SrAg6Al6 (space group Immm, No. 71) | r2SCAN | field gradient Vzz (Sr) 0.90 ×10²¹ V/m² | field gradient's asymmetry (Sr) 0.05 | quadrupole coupling size (Sr) 6.63 MHz | highest NQR line (Sr) 1.10 MHz
SrV2TeO8 (space group C2/m, No. 12) | r2SCAN | shear modulus 27.7 GPa | Young's modulus 70.5 GPa | Poisson ratio 0.27 | density 3.94 g/cm³ | hydrostatic bulk modulus 41.5 GPa | universal anisotropy index 1.7
Ba3PaV2O9 (space group Cm, No. 8) | HSE06 | sizes of the largest moments within atomic spheres (V) 1.49 μB
ordered Zr0.5Ti0.5 (space group Amm2, No. 38) | r2SCAN | absorption of a small sphere in water (400 to 700 nm) 13 μm²/μm³ | absorption of a small sphere in water (700 to 1350 nm) 3.7 μm²/μm³